GaAl₇C₂O₈ (space group Cm, No. 8) by DFT-LDA → calculated band gap Eg 3.6 eV
Pt₃Nb (space group Pm3̄m, No. 221), +1% biaxial strain in the (001) plane, other dimensions held by HSE06 hybrid DFT → calculated band gap Eg 0.0 eV
MoHf₂ (space group I4/mmm, No. 139) by r2SCAN+SOC → calculated band gap Eg 0.0 eV
RuGa2 (space group Fddd), at 9 GPa by MGGAC → calculated band gap Eg 0.4 eV [measured: RuGa2 (Fddd) at ambient pressure: optical gap = 0.85 eV (300 K, direct)]
Ga₃ZrHf₂ (space group Cmmm, No. 65), +0.75% biaxial strain in the (001) plane by r2SCAN+SOC → calculated band gap Eg 0.0 eV
ZnSr₂O₃ (space group Imm2, No. 44), on the lattice of Sr2CdO3 by r2SCANh → calculated band gap Eg 3.0 eV
In2Ga4AlP7 (space group Imm2), +1% uniaxial strain along [100] by HSE06 hybrid DFT → calculated band gap Eg 2.0 eV
Cu₈NbTaTi₂ (space group C2/m, No. 12) by GAM → calculated band gap Eg 0.0 eV
Zr₂HfS₆ (space group P3̄1m, No. 162) by HSE06+D3(BJ) → calculated band gap Eg 1.4 eV
Pd₇Y (space group Fm3̄m, No. 225) by HSE12 → calculated band gap Eg 0.0 eV
CaO, +1.8% shear strain between [110] and [001] by r2SCAN meta-GGA → calculated band gap Eg 4.2 eV [measured: unstrained CaO (rocksalt, Fm-3m): band gap = 6.9 eV]
AlGaZnS₃O (space group P1, No. 1) by HSE06 hybrid DFT → calculated band gap Eg 3.3 eV